Computed values

HSE06 run on tin sesquioxide(20-1) (space group C2/m), terminated by Sn over O, from the bulk band edges finished: electron affinity = 3.48 eV
HSE06 run on 57R-SiC (space group R3m), (01-12) surface, ending in C (out of Si4C4) over SiC (out of Si3C3), half a plane of Si4C4, half a plane of Si4C4, Si4C4, Si3C3 (out of Si4C4) and Si3C3, from the bulk band edges finished: electron affinity = 3.55 eV; vs measured: SiC (4H, P63mc): electron affinity = 3.6 eV
HSE06 run on Ba3Cu2O5(112) (space group Immm), terminated by BaO over Cu, from the bulk band edges finished: electron affinity = 1.61 eV
r2SCAN run on Sr2CuAgAs2(0001) (space group P-6m2), terminated by half a plane of Sr over CuAs, from the bulk band edges (remark: The ionisation energy lies outside the usual range, so it may be wrong) finished: electron affinity = 1.27 eV
r2SCAN run on GeSi7 (space group P-43m), (110) surface, ending in 4 Si over GeSi3, from the bulk band edges finished: electron affinity = 4.65 eV
r2SCAN run on Ca5Cu6O12 (space group P2/c), (001) surface, ending in Cu over O and Ca, from the bulk band edges finished: electron affinity = 3.84 eV
r2SCAN run on Mg4P6N12S (space group I-43m), (110) surface, ending in half a plane of P over 2 N, from the bulk band edges finished: electron affinity = 1.58 eV
r2SCAN run on La4As2O3S6(110) (space group Iba2), terminated by S over As and S, from the bulk band edges finished: electron affinity = 3.51 eV
r2SCAN run on boron oxide-II(010), terminated by O over B, from the bulk band edges finished: electron affinity = -1.09 eV
r2SCAN run on delafossite AgRhO2(01-12) (space group R-3m), terminated by O over AgRh, from the bulk band edges finished: electron affinity = 4.11 eV
HSE06 run on Sr2GdSbO6 (space group P21/c), (001) surface, ending in 2 O over GdSb, from the bulk band edges finished: electron affinity = 0.84 eV
HSE06 run on AgZn2GaSe4(110) (space group I-42m), terminated by Se over 2 Zn, from the bulk band edges finished: electron affinity = 4.44 eV
HSE06 run on BaAgScTe3 (space group P21/m), (001) surface, ending in Te over Te and Sc, from the bulk band edges finished: electron affinity = 4.28 eV
r2SCAN+U run on orthorhombic lanthanum chromite(100), terminated by 2 O over La, from the bulk band edges finished: electron affinity = 2.43 eV
HSE06 run on InSeF(100) (space group C2/m), terminated by Se over F, from the bulk band edges finished: electron affinity = 4.59 eV
r2SCAN+rVV10 run on Cs(NH3)OH(011) (space group P21/c), terminated by H over 2 H (out of 3 H), H (out of 3 H) and NO, from the bulk band edges finished: electron affinity = -0.26 eV
HSE06 run on calcium strontium orthosilicate(010) (space group P21/m), terminated by O over SrCaSiO2, from the bulk band edges finished: electron affinity = 1.48 eV
HSE06 run on ZrPtSn(100) (space group F-43m), terminated by Pt over ZrSn, from the bulk band edges finished: electron affinity = 3.72 eV
r2SCAN+rVV10 run on tin(II) metaphosphate(110) (space group P21/c), terminated by O over O, P, 3 O, PO, SnO, PO and P, from the bulk band edges finished: electron affinity = 2.89 eV
HSE06 run on C8H8NO9Pr(1-10) (space group P-1), terminated by half a plane of H over C, H, HO, 2 H, CO, C and CHO3, from the bulk band edges (remark: 4f levels left out) finished: electron affinity = 2.45 eV
HSE06 run on BaPr2ZnO5 (space group I4/mcm), (101) surface, ending in half a plane of O over Pr, from the bulk band edges (remark: 4f levels left out) finished: electron affinity = 1.55 eV
r2SCAN+rVV10 run on GeSb4Se7(0001) (space group P-3m1), terminated by Se over Sb, Se and Ge, from the bulk band edges finished: electron affinity = 4.80 eV
HSE06 run on Ba6Mn5O16(001) (space group Cmce), terminated by half a plane of O over Mn, from the bulk band edges finished: electron affinity = 2.92 eV
HSE06 run on SrGe2F6(001) (space group C2/m), terminated by Ge over F, from the bulk band edges finished: electron affinity = 1.94 eV